Computed values

Compound	Space group	System	Theory	Remark	Result
nickel monoaluminide (NiAl)	No. 221	step (edge ∥ [011]) on the (100) surface (Al termination), unreconstructed, one layer high, from the vicinal (5 -1 1) surface with terraces 10.1 Å wide, third lowest-energy edge termination in PBEsol at midway chemical potentials, whose least coordinated atom is Al with 4 neighbours, with 1 more Al atom per period than the crystal and its terraces would have, for the Al atom with 13 neighbours within 2.98 Å	DFT-PBEsol	-	displacement Δz from the ideal bulk site along the outward normal of the vicinal surface -0.04 Å; mean bond-length relaxation (d − d<sub>bulk</sub>)/d<sub>bulk</sub> -0.4 %
WSi2	-	step along [1-11] on the (110) surface, C11b structure, unreconstructed, one layer high, from the vicinal (3 2 -1) surface with terraces 9.8 Å wide, third lowest-energy edge termination in PBEsol at midway chemical potentials, whose least coordinated atom is W with 5 neighbours, with 1 fewer Si atom per period than the crystal and its terraces would have, for the Si atom with 9 neighbours within 3.13 Å	DFT-PBEsol	-	displacement Δz from the ideal bulk site along the outward normal of the vicinal surface 0.05 Å; mean bond-length relaxation (d − d<sub>bulk</sub>)/d<sub>bulk</sub> -0.2 %
molybdenum (Mo)	No. 229	[001]-oriented step edge on the (110) face, Mo atom coordinated by 8 atoms within 3.25 Å, non-reconstructed (310) vicinal with single-height steps separating terraces of width 4.4 Å	DFT-PBEsol	-	displacement Δz from the ideal bulk site along the outward normal of the vicinal surface -0.21 Å; mean bond-length relaxation (d − d<sub>bulk</sub>)/d<sub>bulk</sub> -3.3 %; centre of gravity of the occupied d states referenced to the Fermi energy -2.22 eV
aluminum (Al)	No. 225	(210) surface plane, slab thickness 16.1 Å, relaxed 1×1 surface cell, interlayer spacing at the cut 0.89 Å, Al at a depth of 1.68 Å from the outermost atom	DFT-r2SCAN	-	atomic displacement along the outward surface normal from the bulk-truncated position 0.00 Å; in-plane displacement from the bulk position 0.01 Å; net Bader charge 0.00 e; nearest-neighbour Al-Al distance 2.762 Å
ruthenium (Ru)	No. 194	[0001]-oriented step edge on the (10-10) face, average over 10-fold coordinated Ru atoms (cutoff 3.15 Å) on the unreconstructed (4-1-30) vicinal surface, monolayer-high steps, 9.4 Å wide terraces with closely spaced top two planes, edge termination second lowest in PBEsol energy, with 5-fold coordinated Ru as its least coordinated atom	DFT-PBEsol	-	displacement Δz from the ideal bulk site along the outward normal of the vicinal surface 0.01 Å; mean bond-length relaxation (d − d<sub>bulk</sub>)/d<sub>bulk</sub> -0.3 %; centre of gravity of the occupied d states referenced to the Fermi energy -3.00 eV
TiN	Fm-3m	(210) surface, 16.1 Å slab, relaxed in the 1×1 cell, cut between atomic planes 0.95 Å apart, with Ti and N outermost on both sides, for the Ti atom 0.18 Å below the outermost atom	DFT-r2SCAN	r2SCAN probably overstates the clean faces' magnetism	atomic displacement along the outward surface normal from the bulk-truncated position -0.18 Å; in-plane displacement from the bulk position 0.11 Å; net Bader charge 1.74 e; minimum Ti-N distance 1.893 Å
Cu	Fm-3m	kink in the B step (close-packed, with a triangular microfacet) on the (111) surface, unreconstructed, from the vicinal (17 19 9) surface with kinks 11.4 Å apart and terraces 7.3 Å wide, for the Cu atom with 6 neighbours within 3.03 Å	DFT-PBEsol	-	displacement Δz from the ideal bulk site along the outward normal of the vicinal surface -0.16 Å; mean bond-length relaxation (d − d<sub>bulk</sub>)/d<sub>bulk</sub> -2.9 %; centre of gravity of the occupied d states referenced to the Fermi energy -2.33 eV
tantalum (Ta)	No. 229	[1-10]-oriented step edge on the (110) face, vicinal (9 9 -2), 14.8 Å terraces, step height 1 ML, no reconstruction, avg. over Ta sites with CN = 10 for r<sub>cut</sub> = 3.41 Å	DFT-PBEsol	-	displacement Δz from the ideal bulk site along the outward normal of the vicinal surface -0.11 Å; mean bond-length relaxation (d − d<sub>bulk</sub>)/d<sub>bulk</sub> -1.2 %; centre of gravity of the occupied d states referenced to the Fermi energy -1.55 eV
IrAl	Pm-3m	(100) surface, 17.9 Å slab, relaxed in the 1×1 cell, cut between atomic planes 1.50 Å apart, with Al outermost on one side and Ir on the other, on the side cut with Ir outermost, for the outermost Ir atom	DFT-r2SCAN	-	atomic displacement along the outward surface normal from the bulk-truncated position -0.17 Å; in-plane displacement from the bulk position 0.00 Å; net Bader charge -1.44 e; minimum Ir-Al distance 2.454 Å
ruthenium aluminide (RuAl)	No. 221	step (edge ∥ [010]) on the (100) surface (Al termination), for the 12-coordinate Al atom (3.09 Å bond cutoff), (501) vicinal model, 14.9 Å terrace width, non-reconstructed one-layer step, energetically preferred edge termination in PBEsol halfway between the chemical potential limits, 6-coordinate Al as its lowest-coordinated atom, aluminum surplus of 0.5 atoms per edge repeat referenced to crystal and terraces	DFT-PBEsol	-	displacement Δz from the ideal bulk site along the outward normal of the vicinal surface -0.08 Å; mean bond-length relaxation (d − d<sub>bulk</sub>)/d<sub>bulk</sub> -1.3 %
tantalum trialuminide (TaAl<sub>3</sub>)	No. 139	(001) surface plane, D022 structure, 17.0 Å slab, relaxed in the 1×1 cell, cut between atomic planes 2.12 Å apart, with Al outermost on one side and Ta and Al on the other, on the side cut with Al outermost, for the Al atom 2.10 Å below the outermost atom	DFT-r2SCAN	-	atomic displacement along the outward surface normal from the bulk-truncated position 0.00 Å; in-plane displacement from the bulk position 0.00 Å; net Bader charge 0.63 e; minimum Al-Ta distance 2.711 Å
alumina (Al<sub>2</sub>O<sub>3</sub>)	No. 167	(11-20) surface plane, corundum phase, O atom 0.25 Å beneath the top atom of a relaxed 1×1 slab (16.6 Å thick) with two O-terminated surfaces, cleaved between layers separated by 0.54 Å	DFT-r2SCAN	-	atomic displacement along the outward surface normal from the bulk-truncated position -0.06 Å; in-plane displacement from the bulk position 0.05 Å; net Bader charge -1.64 e; minimum O-Al distance 1.797 Å
lead (Pb)	No. 225	densely packed step exposing a triangular microfacet (step B) on the (111) facet, Pb atom coordinated by 7 atoms within 4.18 Å, non-reconstructed (332) vicinal with single-height steps separating terraces of width 16.1 Å	DFT-PBEsol	-	displacement Δz from the ideal bulk site along the outward normal of the vicinal surface -0.21 Å; mean bond-length relaxation (d − d<sub>bulk</sub>)/d<sub>bulk</sub> -3.1 %
NiSi2	-	A step (close-packed, with a square microfacet) on the (111) surface, fluorite structure, unreconstructed, terrace ending in a whole Si-Ni-Si layer, one layer high, from the vicinal (113) surface with terraces 5.5 Å wide, lowest-energy edge termination in PBEsol at midway chemical potentials, whose least coordinated atom is Si with 5 neighbours, stoichiometric, for the Ni atom with 5 neighbours within 2.80 Å	DFT-PBEsol	-	displacement Δz from the ideal bulk site along the outward normal of the vicinal surface -0.14 Å; mean bond-length relaxation (d − d<sub>bulk</sub>)/d<sub>bulk</sub> -2.1 %; centre of gravity of the occupied d states referenced to the Fermi energy -2.45 eV
rhodium (Rh)	No. 225	open [11-2] step on the (111) surface, Rh atom coordinated by 11 atoms within 3.20 Å, non-reconstructed (243) vicinal with single-height steps separating terraces of width 8.0 Å	DFT-PBEsol	-	displacement Δz from the ideal bulk site along the outward normal of the vicinal surface 0.04 Å; mean bond-length relaxation (d − d<sub>bulk</sub>)/d<sub>bulk</sub> -0.2 %; centre of gravity of the occupied d states referenced to the Fermi energy -2.92 eV
titanium carbide (TiC)	No. 225	(311) surface plane, C atom 0.44 Å below the topmost atom on the Ti-terminated side of a relaxed 15.7 Å thick (1×1) slab, other side C-terminated, cleaved between planes 0.65 Å apart	DFT-r2SCAN	may depend on the slab's thickness; r2SCAN probably overstates the clean faces' magnetism	atomic displacement along the outward surface normal from the bulk-truncated position 0.05 Å; in-plane displacement from the bulk position 0.02 Å; net Bader charge -1.83 e; minimum C-Ti distance 2.029 Å; atomic magnetic moment 0.04 μB